Al substituting for Ge (site 3 of 3) in Ge3Bi2Te6 in P1 (1 in 9) was studied in r²SCAN+rVV10, where its N(E) within ~0.4 eV of E_F equals 0.182 states/eV per atom. Within N12, Ta2Si in I4/mcm is found to have a N(E) within ~0.4 eV of E_F of 0.603 states/eV per atom. Within DFT (r2SCAN), P substituting for O (4-fold site) in PtAgBi2O6 in R3 (1 in 18) (remark: doubtful: the average over energy may be far from the value at the Fermi level itself, and can even change the other way) is found to have a N(E) within ~0.4 eV of E_F of 0.235 states/eV per atom. Within r²SCAN+SOC, Si-site As (As(Si)) (6-fold site) in trigonal Ni12Si7Zr2 in P-3, #147 (1 out of 14) is found to have a N(E) within ~0.4 eV of E_F of 0.520 states/eV per atom.